Simulation summary

PBEsol run on TiTaRu2 intermetallic (No. 123), at 8 gigapascals finished: near-Fermi-level density of states (DOS, window half-width ≈ 0.2 eV) = 0.727 states/eV per atom, average Fermi velocity = 3.297 10⁵ m/s
LDA run on In2SeS, 2D sheet, +1.2% in-plane biaxial strain (remark: doubtful) finished: electron affinity (EA) = 4.82 eV
PBEsol run on lanthanum bismuth aluminum oxide (LaBi2AlO6) (No. 146) (remark: doubtful) finished: hole effective mass m_h* harmonically averaged over directions = 2.337 m0
PBE run on Zn2STe (No. 160) finished: calculated band gap = 0.23 eV; vs experiment: ZnS0.5Te0.5 (alloy): band gap 2.36 eV